Calculated properties

With r²SCAN, we obtain for an O atom (neighbours Ga at 1.80 Å (which has 4 O), Zn at 1.91 Å (2 O), In at 2.12 Å (5 O); 3.22 Å from the defect) at an O vacancy (charge 0; the missing O was bonded to 2 In, 1 Ga and 1 Zn; nearest metals Ga at 1.6 Å, Zn at 1.7 Å, In at 2.5 Å, In at 3.2 Å and Ga at 3.8 Å) in low-density a-InGaZnO<sub>4</sub> model with ρ = 5.24 g·cm⁻³ (remark: not checked against measurements; a learned potential made the glass; with the core hole its sign may differ) an initial-state O 1s binding-energy shift (relative to its element's mean in the defect-free film) of -0.62 eV and an initial-state O 1s binding-energy shift (relative to the same atom without the defect) of -0.44 eV.
Calculations on polar orthorhombic (Pca21) HfO2 with Sn on 6.25% of the cation sites and uncompensated vacancies on 1.56% of the O sites (stress-free, one quasi-random Hf30Sn2O63 cell) with r²SCAN (remark: not checked against measurements) yield a lattice constant a of 5.261 Å, a lattice constant b of 5.022 Å and a lattice constant c of 5.070 Å.
With transition-state theory on r2SCAN+rVV10, we obtain for the reaction [C6H13S]* + HfCp(NMe2)3 → NMe2* + [C6H13S]Hf(C5H5)(NMe2)2 (HfCp(NMe2)3 = (cyclopentadienyl)tris(dimethylamido)hafnium) at a full inhibitor layer of hexanethiol (bound by HexSH → C6H13S* + ½ H2; 5.7 per nm²), less one molecule per cell, on bare Ru(0001) surface (cell footprint 1.57 nm², gas pressure set to 10 Pa) (remark: not checked against measurements; from a constrained structure, not a true saddle; with estimated vibrations) a log10 of the prefactor of the reaction from the adsorbed state in s⁻¹ (250 °C) of 8.4 and a log10 of the rate constant of the reaction from the adsorbed state in s⁻¹ (250 °C) of -46.0.
Calculations on a free-standing (001) film of 6 cation layers cut from polar orthorhombic (Pca21) HfO2 (polar axis c, with 4 H2O taken up on each face and 1 × (H⁺ taken off on the positive face and H⁺ added on the negative face) per 26 Å² cell) with one-shot HSE06 on r2SCAN+rVV10 orbitals and geometries (remark: this method missed its lab check; some molecules are loosely bound and turn easily; sensitive to the arrangement of H; the k-mesh can miss a band edge) yield an ionisation energy (from the bulk band edge, polarization's positive face) of 7.38 eV and an ionisation energy (from the bulk band edge, polarization's negative face) of 7.42 eV.
Calculations on an ordered monolayer of the alcohol C8H18O (R-OH → RO* + ½ H2, R = octyl) on bare Co(0001) (3.81 molecules per nm², 1 per cell) with rev-vdW-DF2 (remark: this kind of calculation missed its lab check) yield a monolayer thickness (from the uncoated surface's top atom to the molecules', not counting H) of 8.7 Å.
With ωB97M(2)//PBE0-D3(BJ), we obtain for the gas-phase reaction ZnMe2(C2H4) → ZnMe2 + C2H4 (remark: not checked against measurements; a ligand is only loosely held) a bond dissociation enthalpy at 298 K of 7.3 kJ/mol.
With r2SCAN+rVV10, we obtain for a ferroelectric o-phase (Pca21) Hf<sub>0.5</sub>Zr<sub>0.5</sub>O<sub>2</sub> (001) layer between two grounded O-terminated RuO<sub>2</sub> (100) contacts (8 cation planes thick, ordered alloy, rutile RuO2 strained to fit the film, abrupt single-domain model, polarization counted from cubic fluorite, polarized from bottom to top, with one O moved from the film's outermost layer into the electrode at the bottom interface, one per 79 Å², neutral cell, planes counted from the interface that the polarization points away from) (remark: not checked against measurements; the film became distorted at an interface) a mean cation Bader charge in cation plane 7 of 2.66 e and a mean cation Bader charge in cation plane 8 of 2.62 e.
Calculations on CH on O-precovered Mo(110) (10.7 O/nm²) (supercell area of 1.12 nm²) with r2SCAN+rVV10//rev-vdW-DF2 (remark: the same calculation in rev-vdW-DF2 missed its lab check on clean surfaces; the layer has a lower arrangement that the search missed) yield a formation energy (against CH4(g) and H2(g)) of 0.67 eV and a change in adsorption energy from the clean surface (positive if weaker) of 0.52 eV.
With r2SCAN on r2SCAN+rVV10 geometries, we obtain for a surface Si atom (bonded to 3 O and N; 1.5 Å below the surface's top heavy atom; one of 4 alike) of NH<sub>2</sub>-functionalized α-cristobalite SiO<sub>2</sub>(101) (4.9 groups/nm²) (remark: one of several forms of this termination; the surface is metastable, as it has a lower form) a Bader charge of Si (ground state) of 3.20 e and a Bader charge of Si (with the core hole, counting its charge) of 3.41 e.
With r2SCAN molecular dynamics, we obtain for a recoiling Si atom in hexagonal silicon carbide (SiC) (P6<sub>3</sub>mc, hexagonal) (4H polytype, PKA on one of the inequivalent sites with 4 C nearest neighbors, 192-atom supercell at 0 K, recoil away from a bonded neighbor about 3° off that bond axis, 69° from the closest bond direction, 69° from the c axis, impact parameter 1.6 Å with the C atom 3.2 Å ahead, single trajectory at a PKA energy of 24.8 eV) a number of vacant C sites left of 0.00, a number of vacant Si sites left of 1, a number of atoms left out of place (interstitial, shifted or on another element's site) of 1, a number of atoms that took a like atom's site of 0.00 and a final distance of the struck atom from its site of 3.7 Å.
Calculations on a neutral Si atom on Ge's site in clean Ge(001)-(2×1) (1.28 nm² supercell) with r2SCAN+rVV10 (remark: this method missed its lab check) yield a segregation energy from the ninth atomic layer to the top atomic layer (negative if favourable) of 0.23 eV, a segregation energy from the ninth atomic layer to the second atomic layer (negative if favourable) of 0.05 eV, a segregation energy from the ninth atomic layer to the third atomic layer (between the dimer rows) (negative if favourable) of 0.03 eV, a segregation energy from the ninth atomic layer to the third atomic layer (under a dimer row) (negative if favourable) of -0.01 eV, a segregation energy from the ninth atomic layer to the fourth atomic layer (between the dimer rows) (negative if favourable) of 0.04 eV and a segregation energy from the ninth atomic layer to the fourth atomic layer (under a dimer row) (negative if favourable) of -0.03 eV.
Calculations on the gas-phase reaction Pt(MeCp)(CH3)3 → Pt(CH3)2 + cyclo[C(CH3)CH(CH3)CHCHCH] with rev-vdW-DF2//PBE0-D3(BJ) (remark: the same calculation in ωB97M-V missed its lab check on main-group barriers) yield an activation enthalpy at 298 K (one step) of 175.2 kJ/mol.
Calculations on monoclinic (P21/c) Hf0.5Zr0.5O2 with Se on 3.12% of the anion sites (cell and ions relaxed to zero stress, single Hf<sub>16</sub>Zr<sub>16</sub>O<sub>62</sub>Se<sub>2</sub> SQS cell) with GGA-PBEsol yield a mean static permittivity (at fixed strain) of 21.3, a lowest principal static permittivity (at fixed strain) of 17.1, a middle principal static permittivity (at fixed strain) of 22.7 and a highest principal static permittivity (at fixed strain) of 24.0.
Calculations on CH<sub>3</sub>C(N)NH<sub>2</sub>* → CH<sub>3</sub>C(N)NH* + H* on Al/Co-terminated CoAl(110) with harmonic transition-state theory on rev-vdW-DF2 (remark: this method missed its lab check on barriers) yield a log10 of the forward rate constant in s⁻¹ (200 °C) of 4.8, a log10 of the forward rate constant in s⁻¹ (300 °C) of 6.3, a log10 of the forward rate constant in s⁻¹ (400 °C) of 7.4 and a log10 of the backward rate constant in s⁻¹ (300 °C, per site at unit coverages) of 1.8.
Calculations on P in an interstitial position in cubic copper (Cu) (Fm-3m, cubic) with r²SCAN (remark: a host atom left its site as it relaxed) yield a relaxation volume (216-site supercell) of 22.5 Å³, a distance from the defect atom to the nearest Cu atom of 2.06 Å and a Bader charge of the P defect atom of -0.44 e.
Calculations on tetrakis(tert-butoxo)hafnium adsorbed on a full inhibitor layer of trimethoxy(propyl)silane (bound by Si(nPr)(OMe)3 → SiC5H13O2* + CH2O* + ½ H2; 2.0 per nm²), less one molecule per cell, on bare W(110) (1.48 nm² cell, gas at 10 Pa) with transition-state theory on r2SCAN+rVV10 (remark: not checked against measurements; the reference layer relaxed to a lower form; with estimated vibrations) yield a log10 of the equilibrium fractional coverage by the intact molecule, ignoring reactions (250 °C) of -5.4.
Calculations on OH⁻-induced splitting of SiH<sub>3</sub>-SnH<sub>3</sub> (SiGeSn model cluster) at its Si–Sn bond under aqueous conditions (3 additional explicit water molecules, 1 M etchant, associative mechanism) with ωB97M-V/C-PCM//B3LYP-D4 (remark: this method missed its lab check; the change with temperature is unreliable) yield a log10 of the Eyring rate per bond in s⁻¹ (80 °C, 1 mol/L of etchant) of 4.7.
With r²SCAN, we obtain for a substitutional Re impurity in diamond-cubic germanium (at the experimental lattice parameters, charge state -1) (remark: such values missed their lab check; one k-point can split like atoms by about 0.3 eV) an initial-state Ge 2p binding-energy shift from the perfect crystal (mean over 4 atoms 2.4 Å from the defect's centre) of -0.91 eV and an initial-state Ge 2p binding-energy shift from the perfect crystal (mean over 12 atoms 4.0 Å from the defect's centre) of -0.29 eV.
Calculations on the reaction O-H* + HfCp2Cl2 → O-Hf(C5H5)2Cl* + HCl (HfCp2Cl2 = dichlorobis(cyclopentadienyl)hafnium) on amorphous TiO<sub>2</sub> with 4.1×10¹⁴ OH/cm² (surface cell area 1.46 nm²) with rev-vdW-DF2//r2SCAN+rVV10 (remark: not checked against measurements; one patch of a glass that a learned potential made) yield a reaction energy (from the separated reactants to the adsorbed products) of -0.87 eV, a reaction energy (from the separated reactants to the separated products) of -0.32 eV, a reaction energy (from the separated reactants to the separated products, with the surface annealed) of -0.52 eV and a desorption energy of the gaseous product of 0.56 eV.
Calculations on 1L-GeSe in the SnS-type phase (+1% in-plane biaxial strain, no polar off-centering, same unit cell as the polar structure) with GGA-PBEsol (remark: not checked against measurements) yield an energy relative to the polar form of 45.46 meV per 4-atom cell.
With CCSD(T)//ωB97X-D3(BJ), we obtain for the gas-phase EI fragmentation pathway SbClBr + e⁻ → SbCl + Br⁺ + 2e⁻ (remark: not checked against measurements) a thermochemical threshold energy at 0 K of 14.28 eV.
With DD-PBE0 on HSE06 geometries, we obtain for the C-vacancy pair (C<sub>Al</sub>–V<sub>Al</sub>) in α-alumina (R-3c, rhombohedral) (charge -1, spin 1/2, about C1 symmetry, nucleus: C with 3 O at 1.28 to 1.29 Å, part of the defect, 2.88 Å from the atom with the most spin) an isotropic ¹³C hyperfine coupling a of 0.03 MHz, an axial ¹³C hyperfine coupling b (A∥ = a + 2b) of 0.73 MHz and a net spin on the atom (in its Voronoi cell) of 0.000 electrons.
Calculations on the reaction H(g) → H(surface) on rearranged form of bare C54-TiSi2(001), after adsorbing 5.1 H per nm² (1.57 nm² supercell) with RPBE//r2SCAN+rVV10 (remark: not checked against measurements) yield a mean reaction energy (from zero up to this coverage) of -2.32 eV.
Calculations on the gas-phase reaction WO(NEtMe)4 → WO(NEtMe)3 + NEtMe with a collision-limit estimate on r2SCAN-D4//PBE0-D3(BJ) (remark: not checked against measurements) yield a log10 of an upper bound on the high-pressure rate constant in s⁻¹ (200 °C) of -3.5, a log10 of an upper bound on the high-pressure rate constant in s⁻¹ (300 °C) of 0.9 and a log10 of an upper bound on the high-pressure rate constant in s⁻¹ (400 °C) of 4.1.